Compound & System & Theory & Remark & Silicon vacancy migration barrier in the [1-10] direction [eV] & Silicon vacancy migration barrier in the [11-4] direction [eV] \\
\hline
Si self-diffusion along the Σ9 (221)[1-10] symmetric tilt grain boundary in diamond-cubic Si & charge 0 & DD-PBE0 & not checked against measurements; not relaxed in its magnetic state; a lower path may exist & 0.52 & 0.90 \\